Simulation summary

* ordered Sn0.5Ge0.5 (space group Pmma, No. 51), (001)-oriented surface, H-passivated thin film, t = 6.2 Å: HSE06 calculated band gap 1.38 eV
* Zr2Ta2WC5 (space group C2/m, No. 12), Ti_Zr, substituted fraction x = 1/6: r2SCAN+D3(BJ) DOS within ~0.4 eV of EF 0.271 states/eV per atom